First-principles data

As3 Cs1 O16 Zr4 (space group P-42m, #111), temperature: 300 by r2SCAN meta-GGA => c-axis lattice thermal conductivity at 300 K from the Boltzmann transport equation with r2SCAN 1.50 W/(m K)
Ag1 Ca6 In2 (space group P4<sub>2</sub>/mnm, #136) by r2SCAN meta-GGA => bulk elastic modulus 30 GPa
Bi1 S3 Sb1 (space group P2<sub>1</sub>/m, #11) by r2SCAN meta-GGA => theoretical band-gap energy 1.6 eV
thulium sesquioxide (space group C2/m, #12) by r2SCAN meta-GGA => r2SCAN-BTE phonon thermal conductivity at 300 K, maximised over all directions 5.93 W/(m K)
C3 Cr2 U2 (space group C2/m, #12), (100) surface plane, NM calculation by DFT (PBEsol) => surface energy per unit area 2.8 J/m²
Al1 Pt1 Ta1 (space group F-43m, #216), temperature: 300, mass of: Al, mass: 32.6 by Boltzmann equation in r2SCAN, with Al's mass set to 32.6 => share of κ<sub>lat</sub> due to interband phonon tunnelling at 300 K (r2SCAN, Boltzmann equation, mass substitution on one element) 0.21 %, four-phonon scattering fraction for heat-carrying modes at 300 K from the Boltzmann transport equation with r2SCAN and an altered atomic mass for one element 3.8 %, mean free path above which phonons carry half of the heat at 300 K (Boltzmann transport equation, r²SCAN, altered mass for one element) 196.8 nm, κ<sub>ph</sub>,a (300 K, r2SCAN BTE, modified mass for one atomic species) 45.37 W/(m K), r2SCAN lattice thermal conductivity κ<sub>lat</sub> in the b direction at 300 K from the Boltzmann transport equation with one element's mass altered 45.37 W/(m K), c-axis lattice thermal conductivity at 300 K from the Boltzmann transport equation in r2SCAN with the atomic mass of one element altered 45.37 W/(m K)
As4 Li2 Na3 Nb1 Ni1 Sr1 (space group P1, #1) by r2SCAN meta-GGA => bulk elastic modulus 44 GPa
Hf3ZrTa4Nb8 (space group Pm-3m) by DFT (PBEsol) => V/N 18 A^3/atom